compound; symmetry; system; functional; remark; result
barium yttrium copper selenide (BaYCuSe3); #11; -; DFT-PBEsol; -; Debye temperature from elastic wave velocities 250.8 K
chromium zinc gallium sulfide (Cr4ZnGaS8); #119; -; DFT-r2SCAN; -; "lattice constant a 7.078 angstrom; lattice parameter c 10.01 angstrom"
EuCl2; Pnma; (010) surface, 8.8 Å film; DFT-r2SCAN; -; maximum atom-resolved spin moment 6.923 μB
silver manganese bromide (AgMnBr3); #12; (110) surface, 11.5 Å thick; MACE-MPA-0 (machine-learned potential); -; surface energy per unit area 0.07 J/m²
Sr-Pt-Cd compound SrPt2Cd4; #136; -; OFR2; -; near-Fermi-level density of states (DOS, window half-width ≈ 0.4 eV) 0.369 states/eV per atom
L10 VIr; #123; (101) surface, 8.7 Å thick; PET-OMat-S (machine-learned potential); -; surface energy per unit area 2.28 J/m²
Ba-Ga compound Ba9Ga4; #87; (101) surface, 10.4 Å thick; BEEF-vdW; -; electron work function 2.49 eV
Mg5Pd2Cu; Pbam; Ca substituting for Mg (13-fold site), 1 in 20; DFT-HSE06; -; ΔE_sub 0.54 eV
cesium barium tin telluride (Cs2BaSn2Te4); #12; neutral vacancy on the Cs sublattice, 27 atoms per supercell, pure elements as reference; DFT-HSE06; doubtful: it includes the strain energy of another functional's geometry; formation enthalpy 2.56 eV
Pb4 S1 Se3; #11; neutral vacancy on the S sublattice, 32-atom simulation cell; r2SCAN0; -; "calculated largest spacing between adjacent energy levels near the Fermi level 0.984 eV; calculated HOMO-LUMO gap 0.984 eV"
Sr-Pd-Au-Sn compound SrPdAuSn2; #129; (100) surface, 9.3 Å thick; r2SCAN+SOC; -; electron work function 4.01 eV
C1 Ge3 Si2; #156; neutral C-on-Ge antisite (next to 3 Ge and 1 Si), 24-atom simulation cell; DFT-r2SCAN; -; near-Fermi-level density of states (DOS, window half-width ≈ 0.4 eV) 0.106 states/eV per atom